DFT results

α-cristobalite SiO2(101) slab with single (Q3) silanols at a coverage of 4.9 nm⁻², Si atom (in C2H8NOSi; bonded to H, O and N, and to O of the surface) of the adsorbed product of the step O-SiH(NMe2)2* + H2O → O-SiH(NMe2)(OH)* + HNMe2 (earlier: SiH(NMe2)3 binds at O-H and loses NMe2 as HNMe2), θ = 0.61 nm⁻²; HSE06 ΔSCF on r²SCAN+rVV10 geometries (remark: its lab check passed, but had no case like this; the product may have lower forms); Si 2p3/2 BE (vs. E_vac of the adsorbate-free surface, one-point calibration to experiment) 107.62 eV; binding energy offset of the silicon 2p3/2 photoemission peak from the substrate's own peak -1.07 eV
Zr at the (10-11)[1-210] symmetric tilt grain boundary of hcp Ru, one segregated atom for every 0.66 nm² of boundary; RPBE (remark: only its sign in r2SCAN was checked against measurements); Rice-Wang change in work of separation per solute atom, solute left in its as-cleaved position (negative if embrittling) -0.47 eV
low-density amorphous InGaZnO4 (5.24 g/cm³), O atom (neighbours Zn at 1.92 Å (which has 3 O), In at 2.12 Å (5 O), In at 2.22 Å (5 O), In at 2.33 Å (6 O); 2.38 Å from the defect) at an O vacancy holding two H (charge +1; as two H on metals; the missing O was bonded to 2 In and 2 Zn; nearest metals In at 2.0 Å, In at 2.2 Å, Zn at 2.2 Å, Zn at 2.3 Å and Ga at 3.4 Å); HSE06 on r²SCAN geometries (remark: a learned potential made the glass; this form is never the stable one in HSE06); ¹⁷O isotropic hfcc -28.7 MHz; smallest-magnitude ¹⁷O A-tensor principal component -4.2 MHz; intermediate-magnitude principal value of the ¹⁷O hyperfine tensor -4.5 MHz; largest-magnitude principal component of the oxygen-17 hyperfine interaction -77.3 MHz
H-terminated Si(100)-(2×1) (one H per dimer atom), etch step (*Si)2(*SiH)SiH + I(g) → (*Si)2(*SiH)Si• + HI(g) (I• taking H), lateral cell size: 1.18 nm²; rev-vdW-DF2//r²SCAN+rVV10 (remark: r2SCAN+rVV10 missed its lab check on barriers; a lower path may exist; semilocal DFT tends to lower or remove radicals' barriers; the products lie above the transition state; the saddle covers only part of the step; without the halogen atom's spin-orbit coupling); barrier height relative to the separated reactants -0.62 eV
single Ru adatom on 1 ML pseudomorphic Pt/Ir(111); RPBE (remark: not checked against measurements; the added element's arrangement is assumed); surface migration energy by the hopping mechanism, easiest direction 0.154 eV
4H-SiC (space group P63mc), S on C's site, 4H polytype, hexagonal (h) C site, charge +2, no free-carrier scattering, 1e20 defects/cm³; r²SCAN + T-matrix and Boltzmann transport (remark: this method missed its lab check on dopants that give free carriers; the defect's scattering is probably a little low); average phonon-defect scattering rate at 2 THz due to force-constant changes only 0.031 ns⁻¹; average phonon-defect scattering rate at 3 THz due to force-constant changes only 0.17 ns⁻¹; average phonon-defect scattering rate at 4 THz due to force-constant changes only 0.63 ns⁻¹; average phonon-defect scattering rate at 6 THz due to force-constant changes only 5.2 ns⁻¹; average phonon-defect scattering rate at 8 THz due to force-constant changes only 57 ns⁻¹; average phonon-defect scattering rate at 12 THz due to force-constant changes only 51 ns⁻¹
the gas-phase reaction GeH(NMe2)3 → GeH(NMe2)2 + NMe2; PBE0-D3(BJ) (remark: not checked against measurements); bond dissociation enthalpy (BDE) at 298 K 287.6 kJ/mol; ΔS_rxn at 298 K and 1 bar 206 J/(mol K)
Mo on Se's site in free-standing monolayer 2H-MoSe2; r²SCAN+rVV10 (remark: not checked against measurements); formation energy when neutral (from bcc Mo and solid Se) 5.10 eV; ΔEf, neutral charge state, Mo-rich conditions 4.08 eV; ΔEf, neutral charge state, Se-rich conditions 7.14 eV
bare Mo(110), reaction Hf(OtBu)4 → Hf(OtBu)3* + OtBu* (Hf(OtBu)4 = tetrakis(tert-butoxo)hafnium), 1.54 nm² cell; optB88-vdW//r²SCAN+rVV10 (remark: not checked against measurements); ΔEr for forming the adsorbed products from the non-interacting reactants, with the surface annealed -3.45 eV
SrNi2Ge2 (space group I4/mmm), r2SCAN structure; LAK + Boltzmann transport with a constant mean free path (remark: the same calculation in r2SCAN missed its lab check); nH(295 K) from the magnitude of the mean Hall coefficient 24.7 ×10²² cm⁻³; μH/λ at 295 K (mean free path λ in nm) 0.242 cm²/(V s)
Si0.5Ge0.5(100)-2×1 with one Cl saturating the dangling bond of each dimer atom, etch step (*Ge)2SiCl2 + HCl(g) → (*Ge)SiCl3 + *GeH (HCl breaking the Si-Ge back bond; once the site has reacted with 1 HCl), Si center, neighbors before reaction Cl (2.05 Å), Cl (2.07 Å), Ge (2.40 Å) and Ge (2.41 Å), scission of the 2.41 Å bond, 1.22 nm² cell; HSE06-D3(BJ)//r²SCAN+rVV10 (remark: includes the strain of a crowded layer; its k-points omit Γ, so the gap may be too wide; one random arrangement of the alloy; other bonds change too); calculated bandgap of the thin slab with surface states in the adsorbed-product configuration 1.48 eV
individual W ad-atom on W(110) whose topmost layer has one in four atoms replaced by Ge; transition-state theory on r²SCAN+rVV10 (remark: not checked against measurements; the added element's arrangement is assumed); per-path rate constant for hopping in the lowest-barrier direction at 25 °C 1e-06 s⁻¹; per-path rate constant for hopping in the lowest-barrier direction at 100 °C 0.0051 s⁻¹; per-path rate constant for hopping in the lowest-barrier direction at 250 °C 81 s⁻¹; per-path rate constant for hopping in the lowest-barrier direction at 400 °C 17000 s⁻¹